DFT results

Formula; Case; Theory; Remark; Electric quadrupole coupling constant C_Q of the O-17 nucleus [MHz]
a-InGaZnO4 (low density, 5.24 g/cc); O atom (bonded to 2 In and 2 Zn at 1.94 to 2.41 Å), pristine, quenched model 4; r²SCAN with semicore states; "such values missed their lab check; a learned potential made the glass"; 2.61